{"formula": "gas-phase dissociation SiCl2(NHtBu)⁻ → SiCl2⁻ + NHtBu", "xc": "ωB97M-V//ωB97X-D3(BJ)", "remark": "not checked against measurements", "dissociation energy at 0 K [eV]": 3.68}
{"formula": "zinc oxide (ZnO)", "case": "Ca replacing Zn", "xc": "r²SCAN", "Bader charge on Ca for defect charge state q = 0 [e]": 1.53}
{"formula": "O3/Ge(100)-(2×1)-Cl (one Cl bonded to each dimer atom)", "case": "coverage 0.78 per nm², reacted: split into 3 × O (on Ge), 2 O-O bonds opened", "xc": "ωB97M-V//r2SCAN+rVV10", "remark": "not checked against measurements; other products may be lower", "reactive adsorption energy E_ads vs. gas-phase adsorbate (more negative = stronger binding) [eV]": -9.22}
{"formula": "gallium nitride (GaN)", "case": "pair made of Fe replacing Ga and a N vacancy, charge 0, spin 2, about Cs symmetry, nucleus: N with 3 Ga at 1.91 to 1.94 Å and 1 Fe at 2.02 Å, 2.02 Å from the atom with the most spin, mean of 2 alike", "xc": "r2SCAN on HSE06 geometries", "remark": "in a test radical the isotropic part was over 25% off the all-electron value", "isotropic part of the nitrogen-14 hyperfine tensor [MHz]": 4.28, "axial part b of the ¹⁴N hyperfine interaction (A∥ = a_iso + 2b) [MHz]": 0.69}
{"formula": "P42/nmc tetragonal Hf0.5Zr0.5O2 containing 12.5% cerium on the metal sites", "case": "epitaxial constraint: polar phase (111), biaxial strain 0%, orientation of lowest energy for this phase, 1 SQS, Hf14Zr14Ce4O64", "xc": "r2SCAN+rVV10", "remark": "not checked against measurements; the tetragonal cell is distorted, and is tetragonal only on average", "pseudocubic short-axis length [Å]": 5.118, "intermediate axis length of the pseudocubic unit cell [Å]": 5.130, "longest cell edge in the pseudocubic setting [Å]": 5.222}
{"formula": "the gas-phase reaction CHCCHCHCHO → CHCCHCHCO + H", "xc": "RPBE//PBE0-D3(BJ)", "molar enthalpy of reaction at 298 K [kJ mol⁻¹]": 311.3}
{"formula": "monoclinic HfO2 (P21/c) alloyed with Al and Ta at 6.25% and 6.25% of the metal sites, respectively", "case": "epitaxial constraint: polar phase (001), biaxial strain 0%, orientation of lowest energy for this phase, 1 SQS, Hf28Al2Ta2O64", "xc": "r2SCAN+rVV10", "remark": "not checked against measurements", "orientationally averaged static dielectric constant, clamped cell": 18.2, "zero-frequency out-of-plane permittivity, strain-clamped, with the long axis along the film normal and an in-plane twofold axis": 15.3, "mean optical dielectric constant": 4.62, "minimum principal value of the static relative permittivity tensor at fixed strain": 15.0, "intermediate principal static dielectric constant (strain-clamped)": 19.7, "ε_max^S (static, largest principal value)": 20.0}
{"formula": "R-type 2L-MoSe2 in a sliding-induced stacking transition from AbA BcB to AbA CaC", "case": "biaxially strained by -4%, stacking written from the bottom layer up, anion sites capitalized", "xc": "rev-vdW-DF2", "remark": "not checked against measurements; sensitive to the choice of valence shells", "energy per unit length of a shear soliton (FK model) [eV/nm]": 0.978, "Frenkel-Kontorova tensile soliton energy [eV/nm]": 1.546, "Frenkel–Kontorova soliton width for a tensile wall [nm]": 7.08}
{"formula": "an O vacancy in amorphous In-Ga-Zn oxide (In:Ga:Zn = 5:1:6)", "case": "162-atom sample no. 7, Fermi level at the conduction band minimum, against ½O2", "xc": "DD-PBE0", "remark": "a learned potential made the glass; not checked against measurements; the highest saddle's energy is only estimated; corrected for the glass's own relaxation", "ΔEf(min) + ΔEm(long-range) for charge state +2 [eV]": 3.31}
{"formula": "amorphous In-Ga-Zn oxide (In:Ga:Zn = 2:1:1)", "case": "In atom (bonded to 5 O; 2.52 Å from the defect) at an O vacancy holding two H (charge +2; as one H on metal and a hydroxyl; the missing O was bonded to 2 In and 2 Zn; nearest metals Zn at 1.9 Å, In at 2.2 Å, In at 2.2 Å, Zn at 2.6 Å and Zn at 3.5 Å)", "xc": "r²SCAN", "remark": "not checked against measurements; a learned potential made the glass; without the cell's charged background, about 0.2 eV higher per unit of positive charge; with the core hole its sign may differ", "ΔEB(In 1s, initial state) with respect to the pristine-film In average [eV]": 0.23, "In 1s BE shift (initial state only, same atom, defective minus pristine) [eV]": -0.10}
{"formula": "amorphous In-Ga-Zn oxide (In:Ga:Zn = 3:1:2)", "case": "H atom (neighbours In at 1.85 Å (which has 4 O), In at 2.04 Å (5 O); nearest O at 2.71 and 2.75 Å) at an O vacancy holding two H (charge 0; as two H on metals; the missing O was bonded to 2 In, 1 Ga and 1 Zn; nearest metals In at 2.1 Å, In at 2.1 Å, Ga at 2.3 Å, Zn at 2.8 Å and Ga at 3.3 Å)", "xc": "r²SCAN", "remark": "such values missed their lab check, which had only other elements; a learned potential made the glass; includes a lasting rearrangement of the glass", "²H quadrupole coupling C_Q (eQV_zz/h) [MHz]": 0.057, "asymmetry parameter of the nuclear quadrupole interaction": 0.19}
{"formula": "monoclinic (P21/c) Hf0.5Zr0.5O2 with Y on 6.25% of the cation sites and compensating vacancies on 1.56% of the O sites", "case": "clamped to the polar phase's (001) plane at -3% biaxial strain, in its own lowest orientation, one quasi-random Hf15Zr15Y2O63 cell", "xc": "r2SCAN+rVV10", "average Bader charge of Y [e]": 2.23, "average Bader charge of Hf [e]": 2.70, "average Bader charge of Zr [e]": 2.67, "average Bader charge of O [e]": -1.35}
{"formula": "single-silanol-terminated (101) surface of α-cristobalite SiO2 with a hydroxyl density of 4.9 nm⁻²", "case": "etch step (*O)3GeF + HF(g) → (*O)2GeF2 + *OH (HF breaking the Ge-O back bond; Ge in place of the reacting Si atom), 1.63 nm² supercell", "xc": "transition-state theory on HSE06-D3(BJ)//r2SCAN+rVV10 with a CCSD(T) cluster correction", "remark": "r2SCAN+rVV10 missed its lab check on barriers; a lower path may exist", "log10(r/s⁻¹) for barrier crossing per vacant site from the gas at 1 Torr and 25 °C": -14.6, "log10(r/s⁻¹) for barrier crossing per vacant site from the gas at 1 Torr and 250 °C": -7.3, "log10(r/s⁻¹) for barrier crossing per vacant site from the gas at 1 Torr and 600 °C": -3.4, "base-10 logarithm of the first-order rate constant in s⁻¹ for reaction of the adsorbed reactant at 25 °C": -14.2, "base-10 logarithm of the first-order rate constant in s⁻¹ for reaction of the adsorbed reactant at 250 °C": -2.9, "base-10 logarithm of the first-order rate constant in s⁻¹ for reaction of the adsorbed reactant at 600 °C": 3.1}
{"formula": "Br + Xe system (two neutral atoms in free space)", "case": "energetically lowest electronic state obtained", "xc": "scalar-relativistic r2SCAN", "energy separation of the two lowest-lying electronic configurations found at an internuclear distance of 1.1 Å [eV]": 0.56, "energy separation of the two lowest-lying electronic configurations found at an internuclear distance of 1.2 Å [eV]": 0.08, "energy separation of the two lowest-lying electronic configurations found at an internuclear distance of 1.3 Å [eV]": 0.40, "energy separation of the two lowest-lying electronic configurations found at an internuclear distance of 1.4 Å [eV]": 0.82, "energy separation of the two lowest-lying electronic configurations found at an internuclear distance of 3 Å [eV]": 0.78}
{"formula": "dissociation of adsorbed HCO into CH* and O* on Al-terminated Al3Ta(110)", "xc": "harmonic transition-state theory on rev-vdW-DF2", "remark": "this method missed its lab check on barriers", "log10(kf/s⁻¹) at 200 °C": 12.5, "log10(kf/s⁻¹) at 300 °C": 12.6, "log10(kf/s⁻¹) at 400 °C": 12.7, "log10 of the reverse reaction rate per site in s⁻¹ at unit coverages and 300 °C": -2.1}
{"formula": "a-InGaZnO4 with 6.9 OH/nm²", "case": "reaction O-Ta(NtBu)(NEt2)2* + H2O → O-Ta(NtBu)(NEt2)(OH)* + HNEt2 (co-reactant's ligand exchange; following O-H* + Ta(NtBu)(NEt2)3 → O-Ta(NtBu)(NEt2)2* + HNEt2; the grafted Ta is bonded to two O of the surface), surface cell area 1.16 nm²", "xc": "HSE06-D3(BJ)//r2SCAN+rVV10", "remark": "r2SCAN+rVV10 missed its lab check on barriers; a higher saddle may lie on the way; one patch of a glass that a learned potential made; the reference surface relaxed to a lower form", "Ea (relative to the adsorbed state) [eV]": 0.93, "ETS relative to separated reactants [eV]": -0.01, "reverse barrier from the adsorbed products [eV]": 0.68}
{"formula": "SiFI(ads) → SiI(ads) + F(ads) on Si-terminated IrSi(011) (axes b < a < c)", "xc": "harmonic transition-state theory on rev-vdW-DF2", "remark": "this method missed its lab check on barriers; an adsorbate has partly split", "log10 of the reverse reaction rate per site in s⁻¹ at unit coverages and 300 °C": 8.4}
{"formula": "transition state of the gas-phase silylation Pt(MeCp)(CH3)3 + SiH2Cl2 → Pt(SiHCl2)(MeCp)(CH3)2 + CH4", "case": "singlet pathway, elementary step 2 of 2", "xc": "ωB97X-D3(BJ)", "abs(ν_imag) [cm-1]": 514, "Pt–H bond length (additional bond between the reactants) [Å]": 1.53, "MBO(Pt–H) for the additional bond between reactants 1 and 2": 0.70, "C–Si bond length (additional bond between the reactants) [Å]": 2.37, "MBO(C–Si) for the additional bond between reactants 1 and 2": 0.43, "sum of Hirshfeld charges on the atoms of the first reactant [e]": 0.02}
{"formula": "interstitial molecular O2 in amorphous In-Ga-Zn-O with In:Ga:Zn of 1:1:4", "case": "adjacent to a void, where the 0 charge state is a spin-triplet O2 molecule with one O coordinated to no cation and the other to Zn at 2.38 Å, Fermi energy at the conduction band edge, with respect to gaseous O2", "xc": "DD-PBE0", "remark": "a learned potential made the glass; not checked against measurements, and a related check on crystals missed; without dispersion; one site in one model", "energy required to form the defect in charge state 0 [eV]": 1.38, "energy required to form the defect in charge state -1 [eV]": 0.07, "energy required to form the defect in charge state -2 [eV]": -0.98}
{"formula": "CH2NH adsorbed on the Si-terminated Mo5Si3(110) surface", "xc": "RPBE//rev-vdW-DF2", "remark": "the same calculation in rev-vdW-DF2 missed its lab check on binding energies", "harmonic free energy of adsorption at 10 Pa and 200 °C [eV]": 0.02, "harmonic free energy of adsorption at 10 Pa and 300 °C [eV]": 0.30, "harmonic free energy of adsorption at 10 Pa and 400 °C [eV]": 0.58}
{"formula": "the gas-phase dissociative ionization e⁻ + MoCl2(CO)3 → MoCl(CO)3⁺ + Cl + 2 e⁻", "xc": "PBE0-D3(BJ)//ωB97X-D3(BJ)", "remark": "not checked against measurements; a ground state's spin is unsure", "Eth (thermochemical, 0 K) [eV]": 11.47}
{"formula": "antipolar orthorhombic (Pbca) Hf0.5Zr0.5O2 with Gd on 6.25% of the cation sites and compensating vacancies on 1.56% of the O sites", "case": "clamped to the polar phase's (111) plane at +2% biaxial strain, in its own lowest orientation, one quasi-random Hf15Zr15Gd2O63 cell", "xc": "r2SCAN+rVV10", "CN_eff(Gd)": 6.5, "mean bond length of gadolinium atoms [Å]": 2.315, "CN_eff(Hf)": 6.7, "mean bond length of hafnium atoms [Å]": 2.145, "CN_eff(Zr)": 6.6, "mean bond length of zirconium atoms [Å]": 2.158}
{"formula": "gaseous GeCl2(NH2Me)", "xc": "PBE0-D3(BJ)", "molecular dipole [D]": 5.84, "HOMO level [eV]": -7.09, "calculated energy difference between the LUMO and the HOMO [eV]": 6.15, "zero-point energy (ZPE) [kJ mol⁻¹]": 184.1, "standard absolute molar entropy, 298 K [J/(mol K)]": 384, "wavenumber of the strongest IR-active mode in the harmonic approximation [cm-1]": 335}
{"formula": "silicon (Si)", "case": "pair made of S on a lattice site and interstitial C, charge +1, spin 1/2, about Cs symmetry, nucleus: Si with 4 Si at 2.35 to 2.36 Å, 3.37 Å from the atom with the most spin, mean of 2 alike", "xc": "DD-PBE0 on HSE06 geometries", "atomic spin population (Voronoi partitioning) [electrons]": 0.030}
{"formula": "the first intermediate in the aqueous cleavage of the Zr-O bond of Zr(OH)3-OSi(OH)3 (a cluster model of a silicate of Zr) by HF", "case": "3 further explicit waters, etchant at 1 mol/L, a path on which the metal first binds the new group; at this point: with the bond whole and a new group other than water on the metal", "xc": "B3LYP-D4/C-PCM", "Zr–O_LG distance (LG: leaving group) [Å]": 2.041, "zirconium–fluorine distance in the new bond [Å]": 2.011, "angle between the newly formed bond and the leaving-group bond [degrees]": 155}
{"formula": "gaseous RuO2F⁺", "case": "triplet, cation of: fluorodioxoruthenium", "xc": "ωB97X-D3(BJ)", "remark": "a ground state's spin is unsure", "highest Hirshfeld atomic spin density on any O atom": 0.53, "Hirshfeld spin on F": 0.17}
{"formula": "theta-Al2O3 (100) slab model (space group C2/m, 6 cation layers, no substrate)", "case": "2 HF adsorbed per side per 33 Å², (2×1) surface unit cell, indices of the 11.8 × 2.9 × 5.6 Å bulk cell", "xc": "PBEsol on r2SCAN+rVV10 geometries", "remark": "not checked against measurements", "specific surface energy (mean of both faces, relative to the crystal and free HF at 0 K) [J m⁻²]": -0.4, "excess energy over the bulk corundum-type α phase (space group R-3c) and isolated HF at 0 K [meV per cation]": 33.8, "energy of the crystal that it was cut from relative to the bulk α (corundum, R-3c) phase [meV per cation]": 94.7, "energy of adsorption on the initially bare film, per HF (negative when energetically favoured) [eV]": -1.108}
{"formula": "TaN–monoclinic HfO2–TaN junction with all three layers (001)-oriented", "case": "Ta atom (bonded to 5 N at 2.06 to 2.55 Å and 1 Hf at 3.30 Å; in the electrode's outer plane) in a stack", "xc": "LAK ΔSCF on r2SCAN geometries", "remark": "atoms' shifts narrowly missed their lab check; one small model of the interface; the stack has a lower, rebuilt form", "ΔEB(Ta 4f) relative to TaF5 vapor (solid referred to the Fermi level, vapor to the vacuum level) [eV]": -11.70, "ΔEB(Ta 4f) relative to the mean line inside the electrode [eV]": 0.17}
{"formula": "N(CH3)2 loss from AlH(N(CH3)2)* to give AlH* + N(CH3)2* on RuAl(100) (Al-terminated)", "xc": "harmonic transition-state theory on optB88-vdW//rev-vdW-DF2", "remark": "the same calculation in rev-vdW-DF2 missed its lab check on barriers", "log10(kf/s⁻¹) at 200 °C": 3.5, "log10(kf/s⁻¹) at 300 °C": 5.4, "log10(kf/s⁻¹) at 400 °C": 6.7, "log10 of the reverse reaction rate per site in s⁻¹ at unit coverages and 300 °C": 10.6}
{"formula": "the 180° domain wall on (10-10) in wurtzite SiC", "case": "the zigzag inversion boundary IDB*, at -2% biaxial strain across the polar axis", "xc": "r2SCAN+rVV10", "remark": "this method missed its lab check", "expansion perpendicular to the domain wall [pm]": 2}
{"formula": "a free-standing (110) film of 6 cation layers cut from tetragonal (P42/nmc) Hf0.5Zr0.5O2", "case": "indexed on a 3.6 × 3.6 × 5.2 Å cell, Hf and Zr in alternate planes, with 2 HCl taken up on each face per 26 Å² cell", "xc": "HSE06 on r2SCAN+rVV10 geometries", "remark": "not checked against measurements; it may have no barrier to the lower form; sensitive to the arrangement of H; only metastable; the k-mesh can miss a band edge", "ionisation energy (mean of both faces) [eV]": 8.71, "electron affinity referenced to the mean vacuum level of the two surfaces [eV]": 3.73, "calculated bandgap energy (counting any surface states) [eV]": 5.0}
{"formula": "the reaction CF3* → CF2* + F* on Rh(111)", "xc": "RPBE//rev-vdW-DF2", "forward barrier Ea,fwd, referenced to the adsorbed reactant [eV]": 0.45}